First-principles data

Calculations on the Pt7Cu5 (010) surface [C2/m] (12.1-Å-thick slab) with HSEsol yield a density of states within about 0.2 eV of the Fermi level of 0.692 states/eV per atom.
Calculations on a neutral Pt vacancy (next to 12 Pt) in Pt7Sn [Fm-3m] (Pt-rich environment, 32 atoms per supercell) with BEEF-vdW (remark: doubtful: it includes the strain energy of another functional's geometry) yield a formation energy of 0.9 eV.
Calculations on the SnGe2Te6 (110) surface [C2/c] (8.7-Å-thick slab) with r2SCAN yield a surface energy of 0.2 J/m².
With HISS, we obtain for the SrPd2P4 (100) surface [I4/mmm] (13.8-Å-thick slab) (remark: doubtful) a calculated band gap of 0.5 eV.
Calculations on the (110) surface of Pb2SeTe [P2/m] (7.7 Å film) with HSE12 yield an electron affinity of 3.8 eV.
With PBEsol, we obtain for LaRh2B2N [I4/mmm] a bulk modulus of 217 GPa.
With optPBE-vdW, we obtain for RbCdSbBr3Cl3 [P1] (remark: doubtful: it relaxed to a cell whose proportions differ from the given one's by over 8%) a formation energy of -1.3 eV per atom.
With HSE06, we obtain for the MgLaNi2Ga2 (11-20) surface [P-3m1] (6.3-Å-thick slab) a work function of 3.8 eV.
Calculations on a Zn atom occupying an Al lattice site (12-fold site) in Ti6Ni7Al16 [Fm-3m] (1 in every 16 substituted) with HSE06 yield a density of states within about 0.4 eV of the Fermi level of 0.263 states/eV per atom.
Calculations on the (110) surface of Sr5AgZn4 [P4/mmm] (5.4 Å film) with PBEsol yield a surface energy of 0.5 J/m².
With PBEsol, we obtain for Ta4V3 [C2/m] a lattice constant a of 7.736 Å, a lattice constant b of 4.467 Å, a lattice constant c of 6.850 Å, a density of 13.27 g/cm³, a mean distance to the nearest neighbour of 2.665 Å and a mean distance from V to its 8 nearest neighbours of 2.712 Å.
With r2SCAN, we obtain for the Sc4ZrRu5 (110) surface [P4/mmm] (4.5-Å-thick slab) a work function of 3.9 eV.